r²SCAN run on ScZr3N3 in Pm-3m finished: cell volume per atom = 14 Å³/atom